Compound; System; Theory; Remark; Formation energy per atom relative to the bulk metal [eV]; Average binding energy per atom of the supported cluster, free-atom reference (positive = bound) [eV]
a 2-atom Ta cluster on hydroxylated monoclinic HfO2(-111), with 2.3 terminal OH and 2.3 bridging OH per nm²; lowest form found, including any reaction with the surface; PBEsol; "the same calculation in r2SCAN+rVV10 missed its lab check; it reacts with the surface, and a lower structure may well be missing"; 2.81; 6.12